DFT results

Calculations on Ra2CoNbO6 in I4/mmm with r2SCAN+U shifted to the HSE06 gap yield a refractive index at long wavelengths of 2.33, an electronic permittivity of 5.42, a refractive index at 589 nm of 2.52, a birefringence at long wavelengths of 0.194, a birefringence at 589 nm of 0.388 and an onset of direct absorption at 1 per μm of 2.54 eV.
Calculations on Nb2O14S3 in #33 with r2SCAN shifted to the HSE06 gap yield a refractive index at long wavelengths of 1.77, an electronic permittivity of 3.12, a refractive index at 589 nm of 1.80, a birefringence at long wavelengths of 0.092, a birefringence at 589 nm of 0.093 and a Abbe number of 35.
Calculations on Ni2PdRb2S4 in #69 with r2SCAN shifted to the HSE06 gap yield a refractive index at long wavelengths of 2.43, an electronic permittivity of 5.90, a refractive index at 589 nm of 2.71, a birefringence at long wavelengths of 0.183, a birefringence at 589 nm of 0.177 and an onset of direct absorption at 1 per μm of 2.45 eV.
With r2SCAN+rVV10 shifted to the HSE06 gap, we obtain for C17H16N2 in #2 a refractive index at long wavelengths of 1.80, an electronic permittivity of 3.23, a refractive index at 589 nm of 1.85, a birefringence at long wavelengths of 0.258, a birefringence at 589 nm of 0.305 and a Abbe number of 19.
With r2SCAN shifted to the HSE06 gap, we obtain for Rb2S2O3·H2O in C2/m a refractive index at long wavelengths of 1.66, an electronic permittivity of 2.77, a refractive index at 589 nm of 1.69, a birefringence at long wavelengths of 0.109, a birefringence at 589 nm of 0.121 and a Abbe number of 41.
With r2SCAN+rVV10 shifted to the HSE06 gap, we obtain for FInSe in #12 a refractive index at long wavelengths of 2.30, an electronic permittivity of 5.31, a refractive index at 589 nm of 2.48, a birefringence at long wavelengths of 0.275, a birefringence at 589 nm of 0.393 and an onset of direct absorption at 1 per μm of 2.36 eV.
With r2SCAN shifted to the HSE06 gap + SOC, we obtain for C10H12I4N2Pb in #14 a refractive index at long wavelengths of 2.18, an electronic permittivity of 4.75, a refractive index at 589 nm of 2.49, a birefringence at long wavelengths of 0.056, a birefringence at 589 nm of 0.065 and an onset of direct absorption at 1 per μm of 1.81 eV.
With r2SCAN shifted to the HSE06 gap, we obtain for ClF3H2K6 in #12 a refractive index at long wavelengths of 1.49, an electronic permittivity of 2.23, a refractive index at 589 nm of 1.51, a birefringence at long wavelengths of 0.005, a birefringence at 589 nm of 0.006 and a Abbe number of 35.
With r2SCAN shifted to the HSE06 gap, we obtain for Al4Ge9La17N33 in #216 a refractive index at long wavelengths of 2.50, an electronic permittivity of 6.25, a refractive index at 589 nm of 2.65, a Abbe number of 12, an onset of direct absorption at 1 per μm of 2.96 eV and a calculated onset above band gap of 0.14 eV.
With r2SCAN shifted to the HSE06 gap, we obtain for O6Rh2Sr in #162 a refractive index at long wavelengths of 3.51, an electronic permittivity of 12.3, a refractive index at 589 nm of 2.34, a birefringence at long wavelengths of 1.897, a birefringence at 589 nm of 1.642 and an onset of direct absorption at 1 per μm of 1.13 eV.
Calculations on BaYAgSeS2 in Cmcm with r2SCAN+rVV10 shifted to the HSE06 gap yield a refractive index at long wavelengths of 2.45, an electronic permittivity of 6.02, a refractive index at 589 nm of 2.61, a birefringence at long wavelengths of 0.048, a birefringence at 589 nm of 0.063 and an onset of direct absorption at 1 per μm of 3.02 eV.
Calculations on CaO5TeZn in #15 with r2SCAN shifted to the HSE06 gap yield a refractive index at long wavelengths of 1.85, an electronic permittivity of 3.40, a refractive index at 589 nm of 1.88, a birefringence at long wavelengths of 0.039, a birefringence at 589 nm of 0.039 and a Abbe number of 35.